Calculated properties

DFT-PBEsol predicts that CsNa2Bi [Pmmn, orthorhombic] (-0.5% uniaxial strain along [010]) has a min. optical phonon freq. at Γ (imag. as negative) of 37.87 1/cm.
MACE-MPA-0 (machine-learned potential) predicts that CrCuTe4 [P2/m, monoclinic] (+3% biaxial strain in the (100) plane) has a min. optical phonon freq. at Γ (imag. as negative) of 46.71 1/cm.
hybrid DFT (HSE06) gives niobium subcarbide [P-3m1, trigonal] (-3.6% uniaxial strain along [0001], other dimensions held) a min. optical phonon freq. at Γ (imag. as negative) of 176.9 1/cm.
DFT-PBEsol gives NiAs-type SnCu [P63/mmc] (-1% biaxial strain in the (0001) plane) a min. optical phonon freq. at Γ (imag. as negative) of 119.1 1/cm.
PET-OMat-S (machine-learned potential) gives MnFeZn4 [P4/mmm] (+0.8% uniaxial strain along [100]) a min. optical phonon freq. at Γ (imag. as negative) of 69.58 1/cm.
DFT-PBEsol predicts that HfZn2Si [P4/mmm, tetragonal] has a min. optical phonon freq. at Γ (imag. as negative) of 114.6 1/cm, a basal-plane ρ_e-ph at room temperature of 10.46 μΩ·cm, a c-axis ρ_e-ph at room temperature of 14.73 μΩ·cm, an electron-phonon interaction constant lambda of 0.378 and a conduction-electron mean free path at room temperature of 10.56 nm.
DFT-PBEsol gives CrMn2Ga [Fm-3m, cubic] (+1.2% biaxial strain in the (001) plane) (remark: doubtful) a min. optical phonon freq. at Γ (imag. as negative) of 118.4 1/cm.
PET-OMat-S (machine-learned potential) predicts that Nb2TiSiC4 [P3m1, trigonal] (+1.5% shear strain between [1-100] and [0001]) has a min. optical phonon freq. at Γ (imag. as negative) of 74.68 1/cm.
DFT (r2SCAN) gives MgRhPdZn [F-43m, cubic] a min. optical phonon freq. at Γ (imag. as negative) of 161.2 1/cm.
PET-OMat-S (machine-learned potential) gives Li2HgSnSeTe3 [Cm, monoclinic] (+0.8% uniaxial strain along [010]) a min. optical phonon freq. at Γ (imag. as negative) of 31.75 1/cm.
DFT (r2SCAN) gives FrNaHgS2 [I-4m2] a min. optical phonon freq. at Γ (imag. as negative) of 36.07 1/cm.
DFT-PBEsol gives Hf2ZrCN2 [I4mm, tetragonal] a min. optical phonon freq. at Γ (imag. as negative) of 135.9 1/cm, a basal-plane ρ_e-ph at room temperature of 10.50 μΩ·cm, a c-axis ρ_e-ph at room temperature of 16.37 μΩ·cm, an electron-phonon interaction constant lambda of 0.456 and a conduction-electron mean free path at room temperature of 9.130 nm.
DFT (LDA) gives Ga [Cmcm] (at 12 GPa) a min. optical phonon freq. at Γ (imag. as negative) of 46.62 1/cm.
hybrid DFT (HSE06) predicts that CaInAlGe2 [P3m1, trigonal] has a min. optical phonon freq. at Γ (imag. as negative) of 66.15 1/cm.
DFT (r2SCAN) predicts that BaVN2 [P4/nmm, tetragonal] has a min. optical phonon freq. at Γ (imag. as negative) of -153.8 1/cm.
DFT-PBEsol gives CdSe [Fm-3m] (-1% biaxial strain in the (001) plane) a min. optical phonon freq. at Γ (imag. as negative) of 83.69 1/cm.